DFT results

Pd4Au3In (space group I4/mmm) by r²SCAN → G-modulus 43.1 GPa, E 119 GPa, Poisson's ratio ν 0.38, theoretical density 14.3 g/cm3, bulk modulus (K) 160 GPa, universal anisotropy index A^U 3.3
CsScPo2 (space group P63/mmc) by r2SCAN+rVV10 → atomic volume 37.9 Å^3/atom